Computed values

- NbSSe, sheet, -1.5% equibiaxial in-plane strain: DFT-PBEsol (remark: doubtful) electron work function 5.61 eV
- Ga2SeTe2, sheet: DFT (LDA) (remark: doubtful) electron work function 5.43 eV
- CuInAsCl, sheet: DFT-PBE (remark: doubtful) electron work function 4.51 eV
- CrTaSe4, sheet: DFT-PBE electron work function 4.99 eV
- Cr3S4, sheet: DFT (LDA) electron work function 5.24 eV
- TlP, sheet: DFT (r2SCAN) electron work function 5.51 eV
- ZrSeTe, sheet: DFT-PBEsol electron work function 4.96 eV
- HfVSe2Te2, sheet: DFT (r2SCAN) (remark: doubtful) electron work function 5.49 eV
- VO2, sheet: DFT-PBEsol electron work function 6.57 eV
- NbWS2Se2, sheet, uniaxial strain ε_xx = +0.5%, x ∥ shortest lattice vector: DFT-PBEsol (remark: doubtful) electron work function 5.45 eV
- ReWS3Se, sheet, constrained to the NbWS3Se lattice: DFT-PBEsol (remark: doubtful) electron work function 4.38 eV
- ReMoO6, sheet: DFT-PBE (remark: doubtful) electron work function 6.55 eV
- MoSe2, sheet: PBE+rVV10L electron work function 5.05 eV
- VCrCl6, sheet, uniaxial strain ε_yy = +1%, y in-plane and ⊥ shortest lattice vector: DFT-PBEsol electron work function 5.78 eV
- WVTe4, sheet, on the lattice of WMoTe4: r²SCAN+rVV10 (remark: doubtful) electron work function 5.01 eV
- SnZrS2Te2, sheet, +1.5% equibiaxial in-plane strain: rev-vdW-DF2 (remark: doubtful) electron work function 4.63 eV